According to ωB97X-D3(BJ), gaseous Sn(OH)(iPr-amd)⁻ (doublet, anion of: (N,N'-diisopropylacetamidinato)(hydroxo)tin) (remark: the ion is at best metastable) has a Sn-O internuclear distance of 2.126 Å, a center-to-ligand d_min(Sn–N) of 2.216 Å, a longest centre–ligand distance r_max(Sn–N) of 2.882 Å, a ∠N–Sn–N of 51 deg, a smallest angle between Sn–N and Sn–O bonds at the same Sn atom of 90 deg and a largest nitrogen–tin–oxygen bond angle of 139 deg.